First-principles data

low-density amorphous InGaZnO4 (4.75 g/cm³), Zn atom (with a share of the trapped electrons; neighbours O at 1.92 and 1.93 Å; nearest metal In at 2.51 Å; 4.99 Å from the defect) at interstitial H (charge -1; as a hydroxyl; nearest metals Ga at 2.4 Å, In at 2.5 Å, Zn at 2.7 Å, In at 2.9 Å and In at 3.0 Å) | HSE06 on r²SCAN geometries (remark: such values missed their lab check; a learned potential made the glass; metals trap two of the electrons, and in HSE06 such forms are almost never as stable as charge +1) | ⁶⁷Zn C_Q: 43.1 MHz | quadrupolar asymmetry: 0.10
step in which adsorbed Al(C2H5)3 and adsorbed TaCl5 react to give adsorbed Al(C2H5)3Cl and adsorbed TaCl4 on Al-terminated Al3Ta(110) | optB88-vdW//rev-vdW-DF2 (remark: this method puts whole depositions too far uphill; the program warned about an electronic state) | reaction energy for separately adsorbed reactants and products: -0.81 eV
amorphous phase of In-Ga-Zn-O with 4:1:1 cation stoichiometry, O atom (neighbours In at 2.11 Å (which has 4 O), In at 2.11 Å (5 O), In at 2.24 Å (5 O); 2.19 Å from the defect) at an O vacancy holding one H (charge 0; as H on metal; the missing O was bonded to 2 In, 1 Ga and 1 Zn; nearest metals Zn at 1.9 Å, In at 1.9 Å, Zn at 2.7 Å, In at 2.7 Å and In at 3.5 Å) | LAK on r²SCAN geometries (remark: not checked against measurements; a learned potential made the glass; it may ionize in a larger cell; this form is never the stable one in HSE06) | ¹⁷O isotropic hyperfine coupling constant: -60.0 MHz | principal value of A(¹⁷O) with the smallest magnitude: -42.8 MHz | ¹⁷O HFC tensor principal value of intermediate magnitude: -43.4 MHz | largest-magnitude principal component of the oxygen-17 hyperfine interaction: -93.9 MHz
the gas-phase dissociation Mg(OH)(OMe)⁻ → Mg(OMe) + OH⁻ | ωB97M-V//ωB97X-D3(BJ) (remark: not checked against measurements) | reaction energy for dissociation at 0 K: 3.21 eV
gas-phase reaction CH3CH(CH3)NCHCHO → CH3CHNCHCHO + CH3 | RPBE//PBE0-D3(BJ) | enthalpy change for the reaction at 298 K: 237.0 kJ/mol
GaN (gallium nitride), W(i) center, net spin 2 μB at charge +2 and 1 μB at charge +1, in a metastable form at charge +1 | HISS (remark: such values missed their lab check) | E_em for electron capture at q = +2 (vertical, if radiative): 0.12 eV | E_opt (vertical), electron photoionization to the conduction band from charge +1: 1.37 eV | vertical luminescence energy for valence-band hole capture, initial defect charge +1: 2.68 eV | vertical valence-band-to-defect transition energy, initial charge +2: 3.94 eV
otherwise H-covered Si(001)-2×1, band of the rock of SiH2 bonded to Cl and Ge (one mode per cell) at the reacting site after the step SiH2Cl2(g) → SiH2Cl* + Cl* (at the two atoms of one dimer (bare Si and bare Ge)), 2.4 nm² cell | r²SCAN+rVV10 (remark: the product may have lower forms) | harmonic vibrational wavenumber ν̃: 477 1/cm | harmonic freq. (deuterated, H → D): 366 1/cm
Si_2O≡Si dangling bond near the interface in Si(001)/SiO2/HfO2, 0.6 Å into the Si from interface 1, the upper (001) face of Si against SiO2, total charge 0, reaction: Si-H → bare Si + H in a nearby bond | DFT (r2SCAN) (remark: one path at one site in one model; the products have a lower arrangement; the same calculation in HSE06 missed its lab check) | reverse energy barrier: 0.67 eV | reaction energy: 2.34 eV
single interstitial Ga atom in a-Si2N2O, mean over cells' lowest sites | PBEsol on r²SCAN geometries (remark: not checked against measurements; a learned potential made the glass; the guest binds to a flaw of the glass in some cells; inside a band) | (+/3+) charge transition level above the VBM: -0.15 eV
Nb2SnC MAX phase (P63/mmc), r2SCAN structure | HSE06 + Boltzmann transport with a constant mean free path (remark: the same calculation in r2SCAN missed its lab check) | Hall carrier density at 295 K from the absolute value of the average Hall coefficient: 2.82 ×10²² cm⁻³ | Hall mobility μ_H at 295 K per nanometer of mean free path: 1.87 cm²/(V s)
gaseous RhOBr2, name: dibromooxorhodium | ωB97M-V without VV10//ωB97X-D3(BJ) (remark: not checked against measurements) | rotationally averaged electronic polarisability in the static limit: 13.0 Å3
MoP (molybdenum phosphide) (P-6m2, hexagonal), diffusion of interstitial H | DFT (r2SCAN) (remark: not checked against measurements) | activation barrier for 3D migration neglecting zero-point vibrational energy: 1.73 eV | migration energy for three-dimensional diffusion including zero-point energy: 1.74 eV
the gas-phase dissociation VO(OiPr)⁻ → V(OiPr)⁻ + O | ωB97M-V//ωB97X-D3(BJ) (remark: not checked against measurements) | reaction energy for dissociation at 0 K: 6.83 eV
bare Si(100), with buckled dimers (p(2×2)) versus dried amorphous SiO2, with strained, exposed Si and 1.4 free OH per nm², initial uptake of SiHCl3 with no inhibitor, precursor at 10 Pa | transition-state theory on r²SCAN+rVV10 (no better than guessing on published processes) (remark: this method missed its lab check on sticking probabilities; first steps on ideal surfaces, not a film's selectivity; one patch of a glass that a learned potential made; the limits are for a further step that takes 1 s or no time; the slab has a lower form; this approach missed its lab check on selectivity; uptake on dried SiO2 may be too high) | lower limit of log10 of the uptake-rate selectivity for bare Si over dried SiO2 at 400 °C: 0.7 | lower limit of log10 of the uptake-rate selectivity for bare Si over dried SiO2 at 500 °C: 0.7 | lower limit of log10 of the uptake-rate selectivity for bare Si over dried SiO2 at 600 °C: 0.5 | upper limit at 400 °C of the common logarithm of the rate of uptake on the bare silicon surface normalized to that on dried SiO2: 3.4 | upper limit at 500 °C of the common logarithm of the rate of uptake on the bare silicon surface normalized to that on dried SiO2: 4.3 | upper limit at 600 °C of the common logarithm of the rate of uptake on the bare silicon surface normalized to that on dried SiO2: 3.6
pre-reactive complex for the protonolysis reaction TiF4 + CH3OH → Ti(CH3O)F3 + HF in the gas phase, singlet | ωB97X-D3(BJ) | ΔS(298 K, 1 bar) relative to separated reactants: -134.3 J/(mol K) | net charge of the first reactant fragment from Hirshfeld population analysis: -0.24 e
Ta3Ru5B2 (tantalum ruthenium boride) (P4/mbm, tetragonal), r2SCAN structure | r²SCAN + spin-orbit coupling + Boltzmann transport with a constant mean free path (remark: the same calculation in r2SCAN missed its lab check; so anisotropic that a polycrystal's value can lie far from the mean) | ordinary low-field Hall coefficient R_H for B ∥ a at 295 K (negative for electrons): -7.20 ×10⁻¹⁰ m³/C | normal Hall coefficient at 295 K in a weak magnetic field parallel to c (negative for n-type conduction): 96.7 ×10⁻¹⁰ m³/C | directionally averaged low-field Hall coefficient R_0 at T = 295 K: 27.4 ×10⁻¹⁰ m³/C
BN (F-43m), Sn on B's site | DD-RSH-CAM (remark: a further charge may be stable; this method missed its lab check) | highest stable charge state: 1 e | lowest value of q among the stable charge states: 0.00 e
gas-phase reaction Al(CH3CH(CH2)CH3)2(CH2CHCH2) → Al(CH3CH(CH2)CH3)(CH2CHCH2)(CH3) + CH3CHCH2 | rev-vdW-DF2//PBE0-D3(BJ) (remark: the same calculation in ωB97M-V missed its lab check on main-group barriers; a bond opens before this saddle, over an unknown barrier) | activation enthalpy at 298 K (one step): 133.1 kJ/mol
O vacancy with 2 added F atoms near the amorphous HfO2/amorphous InGaZn4O7 interface, 0.6 Å into the amorphous InGaZn4O7 from interface 1 | DFT (r2SCAN) (remark: one site in one model; shallow levels aren't counted) | stable charge state across the a-InGaZn4O7 band gap: 0.00 e
beta-Si3N4, Mg(Si) center, charge 0, Cs symmetry, local vibrational mode: the highest of 6, mostly of atoms other than the defect's Mg | RPBE at r²SCAN's lattice (remark: may lie within the host's longitudinal optical band) | ω_harm: 1163 1/cm
Mo substituting for Al at the Σ3 (111)[1-10] symmetric tilt grain boundary in CsCl-type RuAl, one solute atom per 0.62 nm² | DFT (PBEsol) (remark: not checked against measurements; the fracture surfaces are metastable) | solute-induced change in the work of separation per solute atom in the Rice-Wang model, lowest-energy site on either fracture surface (negative = embrittling): -0.74 eV
breaking of the silicon-silicon bond in Si(OH)2F-SiH3 (a molecular model of silicon) by the F⁻ ion in water, 3 further explicit waters, etchant at 1 mol/L, associative path | ωB97M-V/C-PCM//B3LYP-D4 (remark: this method missed its lab check) | reactant-complex free energy at 25 °C, referenced to the free reactants: 6.8 kJ/mol | Gibbs free energy of the first transition state (Si-F bond formation) relative to the separated reactants at 25 °C: 14.5 kJ/mol | Gibbs free energy of the first intermediate (adduct) relative to the separated reactants at 25 °C: -7.4 kJ/mol | G_rel of the second TS (Si–Si bond rupture, 25 °C, zero at the isolated reactants): 38.1 kJ/mol | ΔG of the second intermediate vs. separated reactants (bond broken, new group bound to the center, 25 °C): 18.8 kJ/mol | Gibbs free energy of the product complex relative to the separated reactants at 25 °C: -118.2 kJ/mol
SiH3Cl(ads) → SiH3(ads) + Cl(ads) on CoSi2(111) (Si termination, Si precoverage 16.1 nm⁻²), 1.12 nm² cell | rev-vdW-DF2 (remark: this method missed its lab check on clean surfaces' barriers) | activation energy from the adsorbed reactant: 0.81 eV | E_a of the reverse step, with the products adsorbed apart as the reference: 1.76 eV | transition-state energy relative to the gas-phase reactant: 0.54 eV | transition-state energy relative to that on the clean surface, both referenced to the gas phase: 0.08 eV
gas-phase reaction ZnHF → Zn + HF | transition-state theory on PBE0-D3(BJ) (remark: not checked against measurements) | decadic logarithm of k∞ in s⁻¹ at a temperature of 200 °C: -15.8 | decadic logarithm of k∞ in s⁻¹ at a temperature of 300 °C: -10.6 | decadic logarithm of k∞ in s⁻¹ at a temperature of 400 °C: -6.9
amorphous In-Zn oxide (In:Zn = 1:3), Zn atom (bonded to 4 O; to 5 O without the defect; 2.43 Å from the defect) at an O vacancy holding one H (charge +1; as H on metal; the missing O was bonded to 1 In and 3 Zn; nearest metals Zn at 2.0 Å, Zn at 2.0 Å, In at 2.4 Å, Zn at 2.4 Å and Zn at 3.2 Å) | HSE06 on r²SCAN geometries (remark: such values missed their lab check; a learned potential made the glass; the sign means little, as η is near 1) | ⁶⁷Zn C_Q: -25.8 MHz
monoclinic HfO2 (P21/c), interstitial H next to interstitial O, charge 0, spin 1/2, about C1 symmetry, nucleus: Hf with 7 O at 2.04 to 2.24 Å, 4.32 Å from the atom with the most spin | hybrid DFT (HSE06) (remark: this charge is never the stable one) | atomic spin population (Voronoi partitioning): 0.003 electrons | l = 1 component of the spin population in the atom's PAW sphere: 0.001 electrons | d-orbital spin population in the atom's PAW sphere: 0.002 electrons
dried amorphous SiO2, with strained, exposed Si and 1.4 free OH per nm², C atom (in C11H13Hf; bonded to H, 2 C and Hf; one of 10 alike) of reacted HfCp2Me2 (split into C11H13Hf (on O) and CH3 (on Si)), coverage 0.69 per nm² | r²SCAN on r²SCAN+rVV10 geometries (remark: one small patch, and a learned potential made the glass; the surface is metastable, as it has a lower form; other products may be lower) | atoms-in-molecules (AIM) charge on C in the ground state: -0.17 e | Bader charge on C in the core-hole state, including the charge of the hole: -1.26 e | ΔN_Bader of the adsorbate (core-hole state minus ground state, overestimates charge transfer): 0.10 | full span of initial-state C 1s XPS shifts within the set of like atoms (highest − lowest): 0.39 eV
AlFI2* dissociation to AlFI* + I* on the NiAl(110) surface exposing both Al and Ni | harmonic transition-state theory on r²SCAN+rVV10//rev-vdW-DF2 (remark: the same calculation in rev-vdW-DF2 missed its lab check on barriers) | log10 of the reverse rate coefficient in s⁻¹ per surface site at 300 °C, for unit coverages of the reacting species: 9.8 | log₁₀ of the surface reaction probability per collision from the gas phase at 300 °C: 0.0
bare Pnma-NiSi(010) (shortest cell edge along b), surface Si atom (bonded to 4 Ni and Si, and to Cl of the adsorbate; 0.1 Å above the adsorbate-free surface's top heavy atom) beside reacted WOCl4 (split into Cl3OW (on Ni and Si) and Cl (on Si)), coverage 0.89 per nm² | r²SCAN+rVV10 (remark: the thin slab distorts; the surface is metastable, as it has a lower form; other products may be lower) | length of the shortest silicon–nickel bond: 2.26 Å | longest Si–Ni bond: 2.43 Å | Si–Si bond length: 2.54 Å | bond length between surface Si and adsorbate Cl: 2.09 Å
decomposition of adsorbed SiF3CH3 to adsorbed SiF2CH3 and adsorbed F on silicon-terminated tetragonal MoSi2(112) with 14.5 preadsorbed fluorine atoms per square nanometer, 1.24 nm² cell | harmonic transition-state theory on optB88-vdW//rev-vdW-DF2 (remark: the same calculation in rev-vdW-DF2 missed its lab check on clean surfaces' barriers; the layer has a lower arrangement that the search missed; the surface itself rearranges; counts from the reactant's rearranged layer; the top may be too high, as its layer is in a higher form than the reactant's; may include a further rebuilding of the surface) | log10 γ (reaction probability per gas-phase collision with the surface, no blocking by the layer, 300 °C): -20.7
gaseous [W(OMe)5]2 | r²SCAN-D4//PBE0-D3(BJ) (remark: a ground state's spin is unsure) | singlet energy relative to the triplet: -59.6 kJ/mol
Ca-substituted Pbca Hf0.5Zr0.5O2 (antipolar orthorhombic), Ca/(all cations) = 3.12%, compensating O vacancy site fraction = 1.56%, clamped to the polar phase's (001) plane at +3% biaxial strain, in its own lowest orientation, one quasi-random Zr16Hf15CaO63 cell | DFT (PBEsol) (remark: not checked against measurements) | energy relative to the polar orthorhombic Pca2_1 film: -30.4 meV per formula unit